Computed values

Compound & Symmetry & Case & Method & Remark & Result \\
\hline
Hf4AgPd3Cu4 & I4mm, #107 & - & MACE-MPA-0 (machine-learned potential) & - & incompressibility 138 GPa \\
RbSnCl2I & P-1, #2 & (110) facet, 18.4 Å film & HLE16 & - & electron affinity (EA) 4.30 eV \\
Sr2AuZn3 & Fmmm, #69 & neutral Au_i defect, 36-atom cell, from the pure elements & r2SCAN+SOC & doubtful: it includes the strain energy of another functional's geometry & energy of formation 0.18 eV \\
CuZn2Al & I4/mmm, #139 & - & DFT-r2SCAN & - & electronic DOS in a window of about ±0.2 eV centered on the Fermi energy 0.305 states/eV per atom; average Fermi velocity 11.30 10⁵ m/s \\
Ti7Fe5Co & Cm, #8 & - & DFT-r2SCAN & doubtful & electronic DOS in a window of about ±0.4 eV centered on the Fermi energy 0.876 states/eV per atom; electron spin polarization in an energy window around E_F 3.13 %; highest spin moment of any atom 2.371 Bohr magnetons \\
LaPd2F8 & C2/m & Ag substituting for Pd, 1 in 6 & mBEEF & doubtful: a missing or small moment may come from starting with too little spin, or none & electronic DOS in a window of about ±0.4 eV centered on the Fermi energy 0.254 states/eV per atom \\
Pd5AuBi2 & I4/mmm, #139 & - & MGGAC & doubtful & electronic DOS in a window of about ±0.4 eV centered on the Fermi energy 0.670 states/eV per atom \\
Sn3Ge5SeTe7 & P1, #1 & S_Te defect (site 2 of 7), 1 in 14 & DFT-PBEsol & - & substitution energy -0.18 eV \\
CrTa2NbC4 & R3m, #160 & W_Nb defect, 1 in 4 & DFT (LDA) & - & electronic DOS in a window of about ±0.4 eV centered on the Fermi energy 0.453 states/eV per atom; electron spin polarization in an energy window around E_F 18.55 %; net spin magnetization integrated over the cell 6.685 Bohr magnetons; highest spin moment of any atom 1.903 Bohr magnetons \\
Na2MgH4Se2O10 & P-1, #2 & Cd_Na defect, 1 in 4 & DFT-PBEsol & - & calculated maximum gap around the Fermi energy 1.644 eV; calculated HOMO-LUMO energy gap ΔE_HL 0.400 eV \\
Sc2InS & R3m & - & DFT-HSE06 & doubtful: it includes the strain energy of another functional's geometry & enthalpy of formation -1.27 eV/atom \\
Ir3Ni & P4/mmm & Pt substituting for Ni, 1 in 8 & DFT-PBEsol & - & electronic DOS in a window of about ±0.4 eV centered on the Fermi energy 1.158 states/eV per atom \\
Ba2YPdO6 & Fm-3m, #225 & Sc_Y defect, 1 in 4 & DFT-r2SCAN & - & substitution energy 0.06 eV \\
MoPt3 & I4/mmm & (100) surface, 3.9 Å film & PET-MAD-S 1.6 (machine-learned potential) & - & surface energy γ 2.23 J/m2 \\
NaPb2O6I & P21/c, #14 & S_O defect (site 3 of 3), 1 in 24 & GW (G0W0@r2SCAN) & - & calculated maximum gap around the Fermi energy 4.303 eV; calculated HOMO-LUMO energy gap ΔE_HL 4.303 eV \\
Ba2Pt6BGe & R-3m, #166 & O_B defect, 1 in 4 & DFT-HSE06 & doubtful & electronic DOS in a window of about ±0.4 eV centered on the Fermi energy 0.228 states/eV per atom \\